{"compound": "C-type Sc2O3", "system": "nitrogen substitutional on oxygen complexed with a zirconium substitutional on scandium", "method": "hybrid DFT (HSE06)", "remark": "N_O–Zr_Sc(+5) has rearranged away from the named sites; N_O–Zr_Sc(+5) may not be converged", "binding energy (positive if they attract) (N_O(+4) + Zr_Sc(+1) → N_O–Zr_Sc(+5)) [eV]": -1.20}
{"compound": "Mg2Cd2TeSe3 (001) surface", "space_group": "No. 5", "system": "terminated by half a layer of Te, with Cd beneath", "method": "r²SCAN+rVV10", "theoretical gap at face [eV]": 0.62}
{"compound": "Ni0.75Fe0.25CO3", "space_group": "No. 167", "system": "random solid solution", "method": "r²SCAN+U", "mean sizes of spin moments in atomic spheres (Ni) [μB]": 1.72, "mean sizes of spin moments in atomic spheres (Fe) [μB]": 3.48}
{"compound": "Si", "system": "substitutional phosphorus complexed with substitutional zinc", "method": "hybrid DFT (HSE06)", "transition level above valence band (0/-1) [eV]": 0.32, "transition level below conduction band (0/-1) [eV]": 0.82}